{"compound": "rocksalt scandium(III) nitride", "method": "PBE+D2", "remark": "doubtful: it includes the strain energy of another functional's geometry", "E_form [eV/atom]": -2.0, "experiment": "formation enthalpy -285 kJ/mol, or -1.48 eV/atom (298 K)"}
{"compound": "GaIn2Al2P3As2", "space_group": "Pm, #6", "method": "GGA-PBEsol", "E_form [eV/atom]": -0.3}
{"compound": "Cr4MgCaO8", "space_group": "F-43m, #216", "method": "GGA-PBEsol", "remark": "not the ground state", "E_form [eV/atom]": -2.3}
{"compound": "ReWS2Te2", "space_group": "Pm, #6", "method": "PET-OMat-S (machine-learned potential)", "remark": "doubtful: it includes the strain energy of another functional's geometry", "E_form [eV/atom]": -0.2}
{"compound": "rocksalt titanium(III) nitride", "method": "GGA-PBE", "remark": "doubtful: it includes the strain energy of another functional's geometry", "E_form [eV/atom]": -1.7, "experiment": "formation enthalpy -338 kJ/mol (fcc)"}
{"compound": "NiAuSn2", "space_group": "P-3m1", "method": "r²SCAN", "remark": "doubtful: it includes the strain energy of another functional's geometry", "E_form [eV/atom]": -0.2}
{"compound": "AgCuO", "space_group": "Cmme, #67", "method": "MACE-MPA-0 (machine-learned potential)", "E_form [eV/atom]": -0.4}
{"compound": "CuPt-type GaInP2", "method": "MACE-MPA-0 (machine-learned potential)", "E_form [eV/atom]": -0.3}